Simulation summary

Compound  Symmetry  Theory  Mean Bader charge (Bi) [e]  Mean Bader charge (Cr) [e]  Mean Bader charge (Se) [e]
BiCrSe2  R-3m  r²SCAN+rVV10  0.41  1.26  -0.84